First-principles data

compound & space group & case & theory & remark & result \\
\hline
WMoSe4 & P-6m2 & +2% biaxial strain in the (0001) plane & r2SCAN+D3(BJ) & - & hole effective mass (harmonic mean over directions) 0.766 m₀; strain energy E$_{s}$ 11.79 meV atom⁻¹; mean in-plane stress σ$_{∥}$ (positive = tensile) 4.471 GPa \\
InGaAl2O6 & Cm & - & LDA & doubtful & hole effective mass (harmonic mean over directions) 1.300 m₀ \\
monoclinic wolframite ScNbO$_{4}$ & - & +2% biaxial strain in the (001) plane, other dimensions held & r2SCAN & doubtful & hole effective mass (harmonic mean over directions) 2.487 m₀ \\
AuInCl$_{4}$ & C2/m & at 0.5 GPa & LDA (VWN) & doubtful & hole effective mass (harmonic mean over directions) 2.995 m₀ \\
HfTi$_{3}$O$_{8}$ & C222 & +2.4% uniaxial strain along [010], other dimensions held & GFN1-xTB (tight binding) & doubtful & hole effective mass (harmonic mean over directions) 3.995 m₀ \\
In$_{2}$GeSiO$_{7}$ & C2/m & C2/m order with 100% unlike pairs & PBE & doubtful & hole effective mass (harmonic mean over directions) 4.872 m₀ \\
Zr$_{2}$Sn$_{2}$S$_{7}$Se & P3m1 & at 1 GPa & PBE+D3(BJ) & - & hole effective mass (harmonic mean over directions) 0.303 m₀ \\
Ga$_{2}$B$_{2}$N$_{3}$As & Pmm2 & at 3 GPa & rVV10 & - & hole effective mass (harmonic mean over directions) 1.180 m₀ \\